Calculated properties

## Bi(HSeO3)(SeO3) (Cmc2_1)
r²SCAN+D4 results
bulk modulus: 14 GPa

## NiRh3 (I4/mmm)
r2SCAN results
bulk modulus: 257 GPa